DFT results

Compound; Space group; System; Theory; Computed band gap [eV]
trigonal InAl2PAs2; P3m1, #156; -1% [0001] uniaxial strain; DD-PBE0; 1.50
rhombohedral ZnAlPSe; R3m, #160; +2.4% biaxial strain in (0001), no Poisson relaxation; r²SCAN0; 3.79